Calculated properties

Crystal & Symmetry & Theory & Result \\
\hline
C16H20N2 & P21/c & r2SCAN+rVV10 & C 2p orbital occupancy per atom 2.9; VBM-referenced center of mass of the occupied C 2p partial DOS -5.67 eV; H 1s orbital occupancy per atom 0.7; VBM-referenced center of mass of the occupied H 1s partial DOS -6.29 eV; N 2p orbital occupancy per atom 3.1; VBM-referenced center of mass of the occupied N 2p partial DOS -5.06 eV \\
triclinic Ge$_2$VF$_8$ & P$\bar{1}$ & r2SCAN+U+rVV10 & Ge 4s orbital occupancy per atom 1.7; VBM-referenced center of mass of the occupied Ge 4s partial DOS -3.66 eV; Ge 4p orbital occupancy per atom 0.9; VBM-referenced center of mass of the occupied Ge 4p partial DOS -3.40 eV; V 3d orbital occupancy per atom 2.7; VBM-referenced center of mass of the occupied V 3d partial DOS -4.01 eV \\
tetragonal GaCo$_2$Nb$_2$ & P4/mbm & DFT (r2SCAN) & Ga 4p orbital occupancy per atom 2.4; band center ε_4p − E$_F$ of occupied Ga states -3.40 eV \\
LaPd2SnSb & P4/nmm & DFT (r2SCAN) & Sn 5s orbital occupancy per atom 1.4; band center ε_5s − E$_F$ of occupied Sn states -7.69 eV; Sn 5p orbital occupancy per atom 2.8; band center ε_5p − E$_F$ of occupied Sn states -2.66 eV; Sb 5s orbital occupancy per atom 1.6; band center ε_5s − E$_F$ of occupied Sb states -9.67 eV \\
orthorhombic C$_2$H$_2$Cs$_2$N$_{10}$ & P2$_1$2$_1$2$_1$ & r2SCAN+rVV10 & Cs 5p orbital occupancy per atom 6.0; VBM-referenced center of mass of the occupied Cs 5p partial DOS -6.73 eV; C 2p orbital occupancy per atom 2.1; VBM-referenced center of mass of the occupied C 2p partial DOS -6.13 eV; N 2p orbital occupancy per atom 3.5; VBM-referenced center of mass of the occupied N 2p partial DOS -4.09 eV \\
monoclinic IrRh$_2$MnS$_8$ & P2/m & DFT (r2SCAN) & S 3p orbital occupancy per atom 4.3; band center ε_3p − E$_F$ of occupied S states -5.35 eV \\
monoclinic Pd$_2$Ni$_2$TiHf$_2$As$_4$ & Pm & DFT (r2SCAN) & Pd 4d orbital occupancy per atom 9.2; band center ε_4d − E$_F$ of occupied Pd states -3.84 eV; As 4s orbital occupancy per atom 1.5; band center ε_4s − E$_F$ of occupied As states -12.33 eV; As 4p orbital occupancy per atom 3.8; band center ε_4p − E$_F$ of occupied As states -4.44 eV \\
orthorhombic europium nickel phosphide (EuNi$_{2}$P$_{4}$) & Fddd & DFT (r2SCAN) & Eu 5d orbital occupancy per atom 1.7; Eu 4f orbital occupancy per atom 6.8; band center ε_4f − E$_F$ of occupied Eu states -0.47 eV; Ni 3d orbital occupancy per atom 8.9; band center ε_3d − E$_F$ of occupied Ni states -2.55 eV; P 3p orbital occupancy per atom 3.5 \\
hexagonal Ru$_5$Ta & P$\bar{6}$2m & DFT (r2SCAN) & Ta 5d orbital occupancy per atom 3.8; band center ε_5d − E$_F$ of occupied Ta states -2.73 eV; Ru 4d orbital occupancy per atom 7.2; band center ε_4d − E$_F$ of occupied Ru states -2.86 eV \\
tetragonal In$_5$CuS$_8$ & P$\bar{4}$2m & DFT (r2SCAN) & Cu 3d orbital occupancy per atom 9.7; VBM-referenced center of mass of the occupied Cu 3d partial DOS -1.09 eV; In 5s orbital occupancy per atom 1.0; VBM-referenced center of mass of the occupied In 5s partial DOS -6.95 eV; In 5p orbital occupancy per atom 1.5; S 3p orbital occupancy per atom 4.7 \\
monoclinic Sn$_2$Au$_2$ScY & Pm & DFT (r2SCAN) & Sn 5s orbital occupancy per atom 1.5; VBM-referenced center of mass of the occupied Sn 5s partial DOS -7.78 eV; Sn 5p orbital occupancy per atom 3.2; VBM-referenced center of mass of the occupied Sn 5p partial DOS -2.76 eV \\
orthorhombic RhAgNa$_2$F$_8$ & Cmmm & DFT (r2SCAN) & Ag 4d orbital occupancy per atom 9.3; VBM-referenced center of mass of the occupied Ag 4d partial DOS -2.39 eV; Rh 4d orbital occupancy per atom 6.6; VBM-referenced center of mass of the occupied Rh 4d partial DOS -3.62 eV; F 2p orbital occupancy per atom 5.6; VBM-referenced center of mass of the occupied F 2p partial DOS -3.58 eV \\
tetragonal FeMoBaP$_2$ & I$\bar{4}$m2 & DFT (r2SCAN) & Ba 5p orbital occupancy per atom 6.0; band center ε_5p − E$_F$ of occupied Ba states -14.08 eV; Mo 4d orbital occupancy per atom 5.6; band center ε_4d − E$_F$ of occupied Mo states -2.85 eV; Fe 3d orbital occupancy per atom 6.8; band center ε_3d − E$_F$ of occupied Fe states -2.78 eV \\
tetragonal Y$_2$LaCa & P4mm & DFT (r2SCAN) & La 5d orbital occupancy per atom 2.6; band center ε_5d − E$_F$ of occupied La states -0.85 eV; La 4f orbital occupancy per atom 0.1; band center ε_4f − E$_F$ of occupied La states -0.55 eV; Y 4d orbital occupancy per atom 2.0; band center ε_4d − E$_F$ of occupied Y states -0.95 eV \\
trigonal VCd$_2$Tl$_3$F$_9$ & P$\bar{3}$m1 & r2SCAN+U & V 3d orbital occupancy per atom 3.4; VBM-referenced center of mass of the occupied V 3d partial DOS -0.69 eV; F 2p orbital occupancy per atom 5.7; VBM-referenced center of mass of the occupied F 2p partial DOS -5.98 eV \\
tetragonal Ni$_3$MgSr$_2$As$_4$ & P$\bar{4}$m2 & DFT (r2SCAN) & Ni 3d orbital occupancy per atom 8.9; band center ε_3d − E$_F$ of occupied Ni states -1.79 eV; As 4s orbital occupancy per atom 1.7; band center ε_4s − E$_F$ of occupied As states -11.34 eV; As 4p orbital occupancy per atom 4.2; band center ε_4p − E$_F$ of occupied As states -3.51 eV \\
Cu2As2O7 & C2/m & r2SCAN+U & Cu 3d orbital occupancy per atom 9.2; VBM-referenced center of mass of the occupied Cu 3d partial DOS -3.34 eV; As 4s orbital occupancy per atom 0.6; VBM-referenced center of mass of the occupied As 4s partial DOS -9.52 eV; As 4p orbital occupancy per atom 1.2; VBM-referenced center of mass of the occupied As 4p partial DOS -5.73 eV \\
KBSe3 & Cc & r2SCAN+rVV10 & K 3p orbital occupancy per atom 6.0; VBM-referenced center of mass of the occupied K 3p partial DOS -14.09 eV; B 2p orbital occupancy per atom 2.4; Se 4p orbital occupancy per atom 4.3; VBM-referenced center of mass of the occupied Se 4p partial DOS -3.04 eV \\
MgNiPuO6 & C2/c & r2SCAN+U & Ni 3d orbital occupancy per atom 8.0; VBM-referenced center of mass of the occupied Ni 3d partial DOS -3.51 eV; Pu 6d orbital occupancy per atom 1.6; VBM-referenced center of mass of the occupied Pu 6d partial DOS -4.13 eV; Pu 5f orbital occupancy per atom 4.7; VBM-referenced center of mass of the occupied Pu 5f partial DOS -2.16 eV \\
orthorhombic C$_{14}$H$_{12}$CdO$_7$ & Ima2 & r2SCAN+rVV10 & O 2p orbital occupancy per atom 4.8; VBM-referenced center of mass of the occupied O 2p partial DOS -3.93 eV \\
monoclinic Pt$_4$Pd$_3$Nb$_2$ & C2/m & DFT (r2SCAN) & Nb 4d orbital occupancy per atom 4.0; band center ε_4d − E$_F$ of occupied Nb states -3.18 eV; Pd 4d orbital occupancy per atom 9.2; band center ε_4d − E$_F$ of occupied Pd states -3.23 eV; Pt 5d orbital occupancy per atom 8.9; band center ε_5d − E$_F$ of occupied Pt states -3.59 eV \\
monoclinic SnPd$_4$Y & C2/m & DFT (r2SCAN) & Y 4d orbital occupancy per atom 1.9; band center ε_4d − E$_F$ of occupied Y states -2.83 eV; Pd 4d orbital occupancy per atom 9.4; band center ε_4d − E$_F$ of occupied Pd states -2.88 eV; Sn 5s orbital occupancy per atom 1.3; band center ε_5s − E$_F$ of occupied Sn states -8.10 eV \\
triclinic Nb$_2$Hf$_2$Pb$_4$O$_{13}$ & P1 & DFT (r2SCAN) & Nb 4d orbital occupancy per atom 2.5; VBM-referenced center of mass of the occupied Nb 4d partial DOS -3.49 eV; O 2p orbital occupancy per atom 4.9; VBM-referenced center of mass of the occupied O 2p partial DOS -2.07 eV \\
Ca5Cu3 & I4/mcm & DFT (r2SCAN) & Cu 3d orbital occupancy per atom 9.9; band center ε_3d − E$_F$ of occupied Cu states -2.90 eV \\